intermetallic PaRu2In [Fm-3m] was studied in PBEsol, where its v_L (polycrystal) equals 4.199 km/s, its polycrystalline transverse sound velocity equals 1.402 km/s and its Debye temperature from elastic constants equals 181.3 K.